Calculated properties

Q: What does HSE06 give for Cd on Ba's site in rhombohedral BaTiO3 (R3m) (remark: the carriers may be the host's own; a charge may not be stable; the host's gap is unsure)?
A: The (4+/2+) transition level above the valence band is 0.72 eV, the (4+/2+) transition level below the conduction band is 3.44 eV, the (2+/0) transition level above the valence band is 0.97 eV and the (2+/0) transition level below the conduction band is 3.19 eV.

Task: estimate the optB86b-vdW on r²SCAN geometries result for Ru migration by the vacancy mechanism in RhAl (Pm-3m) (starting from Ru on Al's site and a vacancy of Al, whose lowest pair has Ru moved to Rh's site) (remark: not checked against measurements; an upper bound; activation energies built on it missed their lab check).
Answer: 3D migration barrier 2.37 eV and highest saddle-point energy for solute jumps, relative to the most stable solute–vacancy pair 1.98 eV

Q: What does rev-vdW-DF2 + harmonic transition-state theory give for nitrogen ingress at the Si/Ti-terminated (0001) face of Ti5Si3 (2.1 N atoms/nm², from its most stable site up to 2.15 Å deep to that 2.15 to 4.3 Å deep) (remark: not checked against measurements)?
A: The decadic logarithm of the 200 °C rate coefficient in s⁻¹ is -23.2, the decadic logarithm of the 300 °C rate coefficient in s⁻¹ is -16.8 and the decadic logarithm of the 400 °C rate coefficient in s⁻¹ is -12.4.

Task: estimate the rev-vdW-DF2//r²SCAN+rVV10 result for the reaction GeCl4(g) → GeCl3* + Cl* (dissociative adsorption) at two neighbouring atoms of a step's edge (bare Si and bare Si) on otherwise H-covered Si(001)-(2×1) with SB steps (nonrebonded) (4.73 nm² cell) (remark: not checked against measurements).
Answer: E_ads before reaction (negative = bound) -0.42 eV and energy of the product relative to the separated reactants -2.95 eV

Task: estimate the DD-PBE0 on HSE06 geometries result for the complex formed by a nitrogen-on-oxygen substitution and a hafnium-on-silicon substitution in low quartz (silicon dioxide) (charge +2, spin 1/2, about C1 symmetry, nucleus: O with 1 N at 1.32 Å and 1 Si at 1.74 Å, 1.32 Å from the atom with the most spin).
Answer: Fermi contact hyperfine coupling a_iso of ¹⁷O -43.8 MHz, electron–nuclear dipolar coupling constant T for ¹⁷O (A∥ = A_iso + 2T) -52.3 MHz, ¹⁷O NQCC -13.1 MHz and ∫(ρ↑ − ρ↓) dV over the atom's Voronoi cell 0.277 electrons

Q: What does optB88-vdW on rev-vdW-DF2 geometries give for an ordered monolayer of the sulfonic acid C10H5F17O3S (R-SO3H → RSO3* + H*, R = 1H,1H,2H,2H-perfluorodecyl, H* on a surface anion) on bare β-Ga2O3(010) (remark: not checked against measurements; the uncoated surface has a lower, rebuilt form; a small difference, which magnifies errors)?
A: The reaction energy ΔEr per molecule inserted into the monolayer (from 1.46 to 2.91 molecules/nm², negative if downhill) is -3.6 eV.

Q: What does binary-encounter-Bethe (BEB) theory on G0W0 levels//ωB97X-D3(BJ) give for gaseous Se(NMe2)(OH) (name: (dimethylamido)(hydroxo)selenium) (remark: not checked against measurements)?
A: The ionization rate constant Kiz for Maxwellian electrons at Te = 2 eV is 5.4e-16 m³/s, the ionization rate constant Kiz for Maxwellian electrons at Te = 3 eV is 3.7e-15 m³/s, the ionization rate constant Kiz for Maxwellian electrons at Te = 5 eV is 2.2e-14 m³/s and the ionization rate constant Kiz for Maxwellian electrons at Te = 10 eV is 1e-13 m³/s.

Task: estimate the r2SCAN result for the complex formed by a nitrogen vacancy and a manganese-on-gallium substitution in wurtzite gallium(III) nitride (P63mc, no. 186) (net spin 4 μB at charge +3 and 3 μB at charge +2) (remark: the spin is unsure; one charge would lose its carrier to a band; such energies were too low in their lab check).
Answer: vertical emission energy for radiative electron capture at charge state +3 1.89 eV and vertical photoionization energy for hole emission from charge state +3 0.48 eV